Calculations on a Cl atom (bonded to 2 Ga of the surface) of reacted SiH2Cl2 (split into SiH2 (on O) and 2 × Cl (on Ga)) on bare β-Ga2O3(010) (coverage 0.73 per nm²) with r²SCAN on r²SCAN+rVV10 geometries (remark: the surface is metastable, as it has a lower form; other products may be lower) yield an initial-state Bader charge of Cl (no core hole) of -0.55 e, a Bader charge on core-ionised Cl, counting the hole's positive charge of 0.08 e and a change in adsorbate Bader electron population from the ground state to the core-hole state (overestimates electron transfer) of 0.33.
Calculations on a Cl atom (bonded to Sn of the surface) of reacted SiMe3Cl (split into C3H9Si (on O) and Cl (on Sn)) on bare rutile SnO2(110) (coverage 0.78 per nm²) with r²SCAN on r²SCAN+rVV10 geometries (remark: other products may be lower) yield an initial-state Bader charge of Cl (no core hole) of -0.60 e, a Bader charge on core-ionised Cl, counting the hole's positive charge of 0.09 e and a change in adsorbate Bader electron population from the ground state to the core-hole state (overestimates electron transfer) of 0.28.
With r²SCAN on r²SCAN+rVV10 geometries, we obtain for a Cl atom (in Cl3Si; bonded to Si, and to Ti of the surface; Cl-Si 2.18 Å, Cl-surface Ti 2.66 Å) of the adsorbed product of the step Si2Cl6 → SiCl3* + SiCl3* (SiCl3 = trichlorosilyl) on clean rutile TiO2(110) surface (adsorbed at an areal density of 0.87/nm²) (remark: the product may have lower forms) an initial-state Bader charge of Cl (no core hole) of -0.71 e, a Bader charge on core-ionised Cl, counting the hole's positive charge of -0.02 e and a change in adsorbate Bader electron population from the ground state to the core-hole state (overestimates electron transfer) of 0.25.
Calculations on a Cl atom (bonded to Mo; one of 2 alike) of intact adsorbed MoO2Cl2 on AlN(0001), with three F for every four top Al atoms (coverage 1.00 per nm²) with r²SCAN on r²SCAN+rVV10 geometries (remark: the slab has an unscreened polarization field; a bond of the surface opens; less sure, as electrons probably drifted into a level that the hole pulls down) yield a Bader charge on core-ionised Cl, counting the hole's positive charge of 0.20 e and a change in adsorbate Bader electron population from the ground state to the core-hole state (overestimates electron transfer) of 0.22.